Computed values

| compound | symmetry | case | method | result |
|---|---|---|---|---|
| Hf3ZrO8 | P-4m2 | +1.5% biaxial strain in the (100) plane | GGA-PBEsol | hole mass (harmonic mean over directions) 1.186 m_e; energy relative to the unstrained cell 4.137 meV/atom; mean in-plane stress, positive in tension 4.260 GPa |
| MgZn$_{5}$O$_{6}$ | Cm | - | GGA-PBE | hole mass (harmonic mean over directions) 0.601 m_e |